Task: estimate the r2SCAN+D3(BJ) result for a MAX-phase Hf$_{2}$AlC(10-10) slab (thickness t = 11.2 Å).
Answer: electronic DOS in a window of about ±0.2 eV centered on the Fermi energy 0.500 states/eV per atom

Task: estimate the r²SCAN result for a Nb$_{2}$C(11-20) slab in P-3m1 (thickness t = 7.8 Å).
Answer: average nearest-neighbor distance ⟨d$_{NN}$⟩ 2.118 Å, film thickness (nucleus to nucleus) 6.106 Å and smallest interatomic separation 2.084 Å

Task: estimate the r²SCAN result for a NiCuSb$_{2}$(10-10) slab in P-3m1 (thickness t = 14.0 Å).
Answer: work function Φ 4.60 eV

Task: estimate the DFT-LDA result for an IrSbTe(001) slab in P2$_{1}$3 (thickness t = 12.8 Å).
Answer: calculated E$_{gap}$ 0.30 eV

Task: estimate the GGA-PBEsol result for substitutional Nb on the Sc site in YScRhNi in F-43m (1/8 substitution).
Answer: energy of substitution 1.43 eV

Task: estimate the vdW-DF-C09 result for Ag$_{8}$Cu$_{4}$Al$_{15}$In in R3m.
Answer: electronic DOS in a window of about ±0.4 eV centered on the Fermi energy 0.342 states/eV per atom

Task: estimate the HSE result for Ta4NbFe in C2/m.
Answer: formation energy per atom 0.03 eV/atom

Q: What does r²SCAN give for Si substituting for B (site 2 of 4) in Ga3AlB4N8 in P3m1 (25% Si)?
A: The unit-cell parameter a is 2.905 Å, the lattice parameter c is 19.59 Å and the relative change in volume per atom is 5.300 %.